ScAgMnO4 (Pmc21) was studied in PBE+U, where its largest spin moment on one atom equals 3.320 μB.